Compound  Symmetry  Case  Theory  Remark  Result
Rh_n (n = 5) on an α-cristobalite SiO₂(101) slab carrying 4.9 surface NH₂ groups/nm²  -  lowest total energy among the structures sampled, no cluster-surface reaction  DFT (PBEsol)  the same calculation in r2SCAN+rVV10 missed its lab check; may include a change of the surface itself; rests on an intact structure that is metastable against reacting with the surface; the surface is metastable, as it has a lower form  single-atom removal energy, referenced to an isolated adatom on the surface 1.82 eV
amorphous In-Ga-Zn-O (In:Ga:Zn = 3:2:1)  -  O atom (neighbours Ga at 1.91 Å (which has 4 O), Zn at 2.02 Å (4 O), In at 2.16 Å (6 O), In at 2.37 Å (6 O)), quenched sample no. 7, free of defects  r²SCAN ΔSCF  not checked against measurements; a learned potential made the glass  ΔBE(O 1s) relative to the O mean in the defect-free film 0.47 eV
CH₃CH₂OH* dissociation to CH₃CH₂O* and H* on Ir(111) with 1.9 preadsorbed methylcyclopentadienyl groups per nm²  -  simulation cell of 1.61 nm² in the surface plane  rev-vdW-DF2  this method missed its lab check on clean surfaces' barriers; any barrier to entering the layer is left out  energy of the activated complex relative to the reactant in the gas phase 0.00 eV
the second transition state in the aqueous cleavage of the Si-O bond of Si(OSiH3)2F-OSiH3 (a cluster model of SiO2) by water (helped by acetic acid)  -  3 further explicit waters, etchant at 1 mol/L, associative path; at this point: Si-O breaks and 2 H transfers  B3LYP-D4/C-PCM  -  length of the Si–O bond to the leaving group 1.802 Å; imaginary-mode frequency ν_i (magnitude) 414 1/cm
decomposition of SiI₃OC(CH₃)(CHC(CH₃)(O))* into SiI₂OC(CH₃)(CHC(CH₃)(O))* and I* on the Ni/Si termination of NiSi(010) (b < a < c axis convention)  -  -  rev-vdW-DF2  not checked against measurements; a lower, chelated state may have been missed  reaction energy at infinite separation of the adsorbed species -1.52 eV
fluorinated h-La₂O₃(0001) with F, rearranged, in which 2.5 O/nm² have each become 2 F  -  lateral cell area of 1.20 nm²  rev-vdW-DF2//r²SCAN+rVV10  a rebuilt layer, which a real surface needn't reach  ΔE_vac vs. the unmodified surface (referenced to the potential deep in the slab) 0.17 eV
amorphous-phase TiSi₂O₆  -  one Cl2 molecule, at one cell's bottleneck, in a ring of 4 Ti, 5 Si and 9 O atoms, centred 1.96 Å from the nearest atom of the undisturbed glass, closest contact Cl to O 2.65 Å  PBE0-D3(BJ) on r²SCAN+rVV10 geometries  not checked against measurements; a learned potential made the glass; for the intact gas, which may also react with the glass  energy barrier for permeation from the gas phase to the highest saddle point on the most favourable path through the glass 1.89 eV; diffusion barrier (highest point on the lowest-barrier path through the glass, relative to the lowest-energy site) 2.41 eV
NH₂ on fluorinated monoclinic ZrO₂(001) with F_br at 7.5 nm⁻²  -  0.93 intact molecules per nm²  r²SCAN+rVV10  -  energy cost of deforming the surface to its adsorbed geometry 0.18 eV; adsorbate contribution to the deformation energy 0.04 eV; interaction energy of the strained adsorbate and surface in the distortion/interaction analysis -1.48 eV; ΔE_c,nl on adsorption (nonlocal dispersion term) -0.14 eV; change in zero-point energy upon adsorption 0.12 eV; highest harmonic wavenumber of the adsorbate 3520 1/cm
atomic H adsorbed on Ru(10-15) precovered with 1.2 dmbd per nm²  -  1.69 nm² cell, dmbd: 2,3-dimethylbutadiene  r²SCAN+rVV10//rev-vdW-DF2  the same calculation in rev-vdW-DF2 missed its lab check on clean surfaces  ΔE_f (vs. H₂(g)) -0.78 eV
C on Si's site near the interface of SiO2 on the polar faces of 4H-SiC (model 3)  -  5.1 Å into the amorphous SiO2 from interface 1, the Si face, (0001), of 4H-SiC against SiO2, at a site bonded to 4 O  hybrid DFT (HSE06)  one site in one model; one charge is only metastable; includes a wider rearrangement of the stack; its depth differs with its charge; this method missed its lab check; includes rebonding  E_vert(-2 → -1) − E_V in 4H-SiC 0.88 eV; reorganization energy in the final charge state, q = -2 → -1 2.96 eV; offset ΔQ of the potential energy minima in the configuration coordinate diagram, -1/-2 10.2 amu^½ Å
aqueous-phase Hf–O bond breaking by the OH⁻ anion in hafnium silicate modeled by the HfF₃-OSi(OH)₃ cluster  -  3 additional explicit water molecules, 1 M etchant, hydrolysis  PBE0-D3(BJ)/SMD//B3LYP-D4  this method missed its lab check; the metal has fewer neighbors than in many solids, so may react far more easily than its film; the metal may hold too few waters; ωB97M-V's barriers on metals are below measured ones; forms with a further bridge, which can be much lower, were left out  common logarithm of the transition-state theory (TST) rate per bond per second in 1 molar etchant at 25 °C 4.8
Aurivillius-phase SrBi₂Ta₂O₉  Cmc2₁, #36  Ca-for-Bi substitution (Ca_{Bi})  DD-RSH-CAM  -  shortest Ca–O bond length, q = +1 2.25 Å; displacement of Ca from the lattice site in charge state +1 0.47 Å; shortest Ca–O bond length, q = -1 2.30 Å; displacement of Ca from the lattice site in charge state -1 0.05 Å